PBEsol run on Pt5Te (space group C2/m, monoclinic) finished: formation energy = 0.03 eV/atom
PBEsol run on Zn4Sc2MgCa(10-10) surface (space group R-3m, rhombohedral), 5.4 Å film finished: surface energy = 1.04 J/m2
PBEsol run on CuAg7(100) surface (space group Cmmm, orthorhombic), 11.7 Å film finished: density of states within about 0.2 eV of the Fermi level = 0.276 states/eV per atom
r²SCAN run on AlAg5 (space group Cmmm, orthorhombic) finished: density of states within about 0.4 eV of the Fermi level = 0.290 states/eV per atom
r²SCAN run on AlCo6Ta (space group P-6m2, hexagonal), neutral aluminum antisite on the cobalt site (site 2 of 2), 24-atom cell finished: mean outward shift of the defect site's first shell of neighbours = 0.037 Å, largest shift of a host atom = 0.218 Å
r²SCAN run on NiRuW2(100) surface (space group I4/mmm, tetragonal), 3.8 Å film finished: density of states within about 0.2 eV of the Fermi level = 1.034 states/eV per atom
r2SCAN+D3(BJ)-ATM run on Al5Ru6P (space group Immm, orthorhombic) (remark: doubtful: it includes the strain energy of another functional's geometry) finished: formation energy = -0.73 eV/atom
PBEsol run on AgCoHf4(110) surface (space group P4/mmm, tetragonal), 8.9 Å film finished: magnetic moment = 0.00 μB/atom
HSE06 run on Rb2AsOF5 (space group I4mm, tetragonal) finished: calculated band gap = 5.47 eV
HSE06 run on Zn2Ta3N (space group P4_132, cubic) (remark: doubtful: it includes the strain energy of another functional's geometry) finished: formation energy = -0.62 eV/atom
SOGGA run on Zr2Sc2N3(001) surface (space group C2/m, monoclinic), 16.3 Å film finished: density of states within about 0.2 eV of the Fermi level = 0.521 states/eV per atom
PBEsol run on SnNb6S8 (space group P-3, trigonal), phosphorus-for-sulfur substitution (6-fold site), 1 in 16 finished: lattice constant a = 9.453 Å, lattice constant c = 3.372 Å, mean distance from the doped site to its 6 nearest neighbours = 2.517 Å, change in volume per atom = 0.129 %
HSE06 run on RhSb (space group Pnma, orthorhombic) finished: calculated band gap = 0.00 eV
r²SCAN run on Pt2CoW (space group Cmcm, orthorhombic) finished: density of states within about 0.4 eV of the Fermi level = 0.816 states/eV per atom, spin polarisation near the Fermi level = -11.01 %, largest spin moment on one atom = 1.832 μB, energy of mixing from WCo3 and WPt3 in the P63/mmc structure = -28.88 meV/atom
r²SCAN run on Rh3Nb13 (space group Amm2, orthorhombic), palladium-for-rhodium substitution (next to 11 Nb and 3 Rh), 1 in 6 finished: lattice constant a = 6.569 Å, lattice constant b = 9.197 Å, lattice constant c = 9.113 Å, mean distance from the doped site to its 14 nearest neighbours = 3.012 Å, change in volume per atom = 0.265 %
HISS run on Ga4IrCa(001) surface (space group Pmma, orthorhombic), 20.7 Å film finished: calculated band gap = 0.00 eV
r²SCAN run on Ta3Zr2Si4 (space group P2_1/c, monoclinic) finished: mean distance from Zr to its 12 nearest neighbours = 3.019 Å
sX-LDA run on ZnCu2I4(101) surface (space group I-42m, tetragonal), 5.3 Å film finished: ionization potential = 6.78 eV
r²SCAN run on Al3Pt2Rh, film with its surfaces parallel to the (110) planes, about 8 Å thick finished: density of states within about 0.2 eV of the Fermi level = 0.347 states/eV per atom
PBEsol run on AlZr6N (space group R-3, rhombohedral) finished: density of states within about 0.2 eV of the Fermi level = 0.954 states/eV per atom
PBEsol run on Zn3Cd5S8 (space group Pm) finished: hole mass (harmonic mean over directions) = 0.361 m_e, energy of mixing from CdS and ZnS in the R3m structure = 15.40 meV/atom
r²SCAN run on Ge (space group C2/m, monoclinic) finished: calculated band gap = 0.00 eV
r²SCAN run on NbMoPt2Al4 (space group Pmm2) finished: lattice constant a = 3.589 Å, lattice constant b = 4.011 Å, lattice constant c = 8.551 Å
r2SCAN+SOC run on SnGaCu2La(100) surface (space group P4/nmm, tetragonal), 6.6 Å film finished: density of states within about 0.2 eV of the Fermi level = 0.792 states/eV per atom
r²SCAN run on CaAg2In (space group P63/mmc) finished: volume = 22.7 Å³/atom
PBEsol run on Li4Cd4TiAg (space group P4/m) finished: density = 5.951 g/cm³, mean distance to the nearest neighbour = 2.828 Å, lattice constant a = 6.459 Å, lattice constant c = 4.235 Å, mean distance from Ag to its 12 nearest neighbours = 2.913 Å, mean distance from Ti to its 12 nearest neighbours = 2.933 Å
PBEsol run on Al4AgNi3(11-20) surface (space group R3m, rhombohedral), 4.1 Å film (remark: doubtful: the cells may differ in a second way, such as a distortion that only some of them made, so their differences needn't come from the stated change) finished: surface energy = 1.43 J/m2
r²SCAN run on PdCo2Se4 (space group C2/m, monoclinic) finished: bulk modulus = 91 GPa
PBEsol run on Al2GaInN4 (space group P-42c, tetragonal), neutral aluminum monovacancy (site 1 of 2), 32-atom cell, from the pure elements finished: formation energy = 9.36 eV
HSE06 run on PtCo2Fe3(10-10) surface (space group P-3m1, trigonal), 7.0 Å film finished: magnetic moment = 2.31 μB/atom
HSE06 run on InCo2MnN (space group P2/m, monoclinic), tin-for-indium substitution, 1 in 6 (remark: not the ground state; doubtful: it includes the strain energy of another functional's geometry) finished: substitution energy = 0.25 eV
MACE-MPA-0 (machine-learned potential) run on WTi2VO8 (space group Cmmm), (100) surface, 9.8 Å film (remark: not the ground state) finished: surface energy = 0.70 J/m2